First-principles data

dangling bond on oxygen bridging two hafnium atoms, with hydrogen introduced, near the interface of an amorphous HfO2 film on a single layer of WSe2, 1.2 angstroms inside the HfO2 (amorphous) from interface 2
functional: r²SCAN+rVV10
remark: one site in one model; a lower structure may be missing; not checked against measurements
binding energy (positive if bound) relative to interstitial H 5.3 Å into the amorphous HfO2 (Fermi level at the VBM of monolayer WSe2): 1.52 eV
binding energy (positive if bound) relative to interstitial H 5.3 Å into the amorphous HfO2 (Fermi level at mid-gap of monolayer WSe2): 1.52 eV
binding energy (positive if bound) relative to interstitial H 5.3 Å into the amorphous HfO2 (Fermi level at the CBM of monolayer WSe2): 1.27 eV